Calculated properties

Task: estimate the revPBE result for a free-standing 2D crystal of HfSnSeS₃ (uniaxial ΔL/L0 = +1.6% along the in-plane direction orthogonal to a shortest lattice vector) (remark: doubtful).
Answer: directionally averaged hole effective mass (harmonic mean) 0.334 m_e

Q: What does r²SCAN give for orthorhombic KAuS (potassium gold sulfide) (#63) (-1.6% strain applied along the [001] axis)?
A: The directionally averaged hole effective mass (harmonic mean) is 0.914 m_e.